## AgCuIn2Bi2 (space group F222), (110) surface, 9.7 Å film
LDA results
density of states N(E) averaged over approximately E_F ± 0.2 eV: 0.450 states/eV per atom

## InAlAsSb (space group Pmmn)
PBEsol results
density of states N(E) averaged over approximately E_F ± 0.2 eV: 0.390 states/eV per atom

## NbW2Mo (space group F-43m), (110) surface, 4.5 Å film
TASK results
remark: doubtful
density of states N(E) averaged over approximately E_F ± 0.2 eV: 0.736 states/eV per atom

## Heusler InMnPd₂, (110) surface, 4.5 Å film
PBEsol results
remark: doubtful
density of states N(E) averaged over approximately E_F ± 0.2 eV: 0.546 states/eV per atom

## LaNiSb (space group P63/mmc)
r2SCAN results
density of states N(E) averaged over approximately E_F ± 0.2 eV: 0.425 states/eV per atom

## CoFe₂ (space group P-6m2), (11-20) surface, 3.6 Å film
HSE06 results
remark: doubtful: the cells may differ in a second way, such as a distortion that only some of them made, so their differences needn't come from the stated change
density of states N(E) averaged over approximately E_F ± 0.2 eV: 0.313 states/eV per atom
near-E_F spin polarization: -17.55 %

## AgCu₂Zn₃ (space group P4/mmm), (110) surface, 4.0 Å film
WC results
remark: doubtful
density of states N(E) averaged over approximately E_F ± 0.2 eV: 0.391 states/eV per atom

## IrS₄Sn (space group C2/m), nanosheet, 4 layers
LDA results
density of states N(E) averaged over approximately E_F ± 0.2 eV: 0.657 states/eV per atom

## Ta4Nb (space group I4/m)
r²SCAN+SOC results
density of states N(E) averaged over approximately E_F ± 0.2 eV: 1.314 states/eV per atom

## Ag₈Al (space group I4/mmm), (100) surface, 17.1 Å film
AM05 results
remark: doubtful
density of states N(E) averaged over approximately E_F ± 0.2 eV: 0.264 states/eV per atom

## Ag₂CaMg₄ (space group P4₂/mnm), (001) surface, 4.5 Å film
PBEsol results
remark: doubtful
density of states N(E) averaged over approximately E_F ± 0.2 eV: 0.497 states/eV per atom

## AgTe₆Ti₃ (space group R-3)
PBEsol results
density of states N(E) averaged over approximately E_F ± 0.2 eV: 0.620 states/eV per atom